Calculated properties

Cu₄Zn₂SnGeSe₈ (space group C2, monoclinic) (at 1 GPa) was studied in HSE06, where its minimum first-shell distance around Ge equals 2.394 Å and its maximum distance from Ge to its first-shell neighbors equals 2.395 Å.
monoclinic Cu₂GeS₃ was studied in HSE06, where its minimum first-shell distance around Ge equals 2.189 Å and its maximum distance from Ge to its first-shell neighbors equals 2.332 Å.
Within r2SCAN, the palladium gold germanide Pd₈AuGe₂ (space group C2/m, monoclinic) is found to have a minimum first-shell distance around Ge of 2.428 Å and a maximum distance from Ge to its first-shell neighbors of 2.709 Å.
Within r2SCAN, CuGeSiP₃ (space group Cm, monoclinic) is found to have a minimum first-shell distance around Ge of 2.272 Å and a maximum distance from Ge to its first-shell neighbors of 2.443 Å.